Calculated properties

Rh3In2Se2 (space group R-3m) by r2SCAN → volume 18.8 Å³/atom